DFT results

GGA-PBEsol predicts that BaTaO3 (barium tantalum oxide) (P4/mmm) (at 4 GPa) has a calculated band gap of 0.00 eV. PET-OMAD-S (machine-learned potential) gives Ta5Pt3Si8 (tantalum platinum silicide) (Pm) a volume of 14.9 Å³ per atom.